Calculated properties

* TiSi deposited on InP(110): r2SCAN meta-GGA interfacial energy per unit area (γ_int) 0.46 J m⁻²
* 4H-SiC channel with an a-Al0.5B0.5O0.91N0.39 dielectric: dielectric-dependent PBE0 (remark: a learned potential made the glass) theoretical forbidden gap width of the dielectric 6.791 eV
* Pt2Sn3 on AlGaN2(000-1): r2SCAN meta-GGA interfacial energy per unit area (γ_int) 1.82 J m⁻²
* Bi(01-12) [R-3m]/SnWO4(110) [Pnna] interface: r2SCAN+rVV10 d_min (film–substrate) 3.17 Å, interface dipole potential -0.88 eV